First-principles data

Formula & Symmetry & Theory & Bulk modulus B [GPa] \\
\hline
C$_4$Ta$_4$W & I4/m, #87 & r2SCAN & 307 \\
Co$_2$Ir$_6$Mn & Cmcm, #63 & r2SCAN & 281 \\
N$_{17}$Nb$_{16}$ & Pmm2, #25 & r2SCAN & 330 \\
Sc2InN & P63/mmc & r2SCAN & 108 \\
NaSr14B5N15 & P4/m & r2SCAN & 70 \\
As$_3$Ba$_2$S$_2$Th$_3$ & I4/mmm, #139 & r²SCAN+rVV10 & 76 \\
B$_4$MoOs & Pmm2, #25 & r2SCAN & 314 \\
S$_4$SnTa & P3m1, #156 & r2SCAN & 32 \\
WOs5Al7 & I4mm & r2SCAN & 231 \\
Al$_5$Cu$_2$Mn$_9$ & P4mm, #99 & r2SCAN & 76 \\
NiO$_{24}$Ti$_{11}$ & Cmmm, #65 & r²SCAN+U & 234 \\
cubic perovskite CsF$_3$Mg & - & r2SCAN & 73 \\
Nb$_9$O & Im$\bar{3}$m, #229 & r2SCAN & 187 \\
As$_2$Na$_2$Ta & Ibam, #72 & PBEsol & 30 \\
Br$_3$HgRb & P4/mmm, #123 & r²SCAN+rVV10 & 26 \\
AgO$_{40}$Sc$_{15}$Se$_8$ & P1, #1 & r2SCAN & 91 \\